DFT results

[r2SCAN + transition-state theory with a kT/h prefactor] regular O atom near the interface of Al2O3 on cation-terminated In0.5Ga0.5As(001), 0.6 Å into the amorphous Al2O3 from interface 2, the lower cation-terminated (001) face of In0.5Ga0.5As against Al2O3, total charge +1, reaction: H in a bond of the channel → H on the interface's O (remark: one path at one site in one model; the bonds that change differ from those named; not checked against measurements): log10 of the zero-point-corrected forward rate per second (at 125 °C) = 6.3, log10 of the zero-point-corrected forward rate per second (at 400 °C) = 9.2, log10 of the zero-point-corrected reverse rate per second (at 125 °C) = 0.7, log10 of the zero-point-corrected reverse rate per second (at 400 °C) = 5.9
[RPBE//rev-vdW-DF2] reaction Ru(C6H6)(chd)* → Ru(cyclo[CH2CHCHCHCHCH])(C6H6)* + H* on Ru(0001) precovered with 5.0 O per nm², 1.59 nm² cell, chd: 1,3-cyclohexadiene: energy of the transition state less that on the clean surface, both relative to the gas = 0.44 eV
[r2SCAN+rVV10] silicon (100) surface, 2×1 dimer reconstruction, with one chlorine atom on each dimer atom, reaction PH2(tBu) → PH(tBu)* + H* (opening one of the surface's Si-Si bonds; PH2(tBu) = (tert-butyl)phosphine), in-plane cell area 1.18 nm² (remark: this method missed its lab check on barriers): activation barrier (from the adsorbed state) = 1.40 eV, transition-state energy (relative to the separated reactants) = 1.11 eV
[ωB97M-V//ωB97X-D3(BJ)] gas-phase reaction Ti(N(CH3)2)4 + C6H5OH → Ti(OC6H5)(N(CH3)2)3 + HN(CH3)2, second reactant: a molecular model of a phenolic hydroxyl; surface modeled: an oxidised carbon mask, or a resist: Eckart tunneling factor at the highest transition state (100 °C) = 1, Eckart tunneling factor at the highest transition state (200 °C) = 1, Eckart tunneling factor at the highest transition state (300 °C) = 1, Eckart tunneling factor at the highest transition state (400 °C) = 1